Calculations on a GaCoRuTa(110) slab [No. 216] (t_film = 6.4 Å) with HSE06 hybrid DFT (remark: doubtful: it includes the strain energy of another functional's geometry) yield a surface energy σ of 2.4 J/m².

Calculations on an AlBiTe3(001) slab [No. 11] (t_film = 21.4 Å) with r²SCAN+D3(BJ)-ATM yield an ionization potential (IP) of 4.2 eV.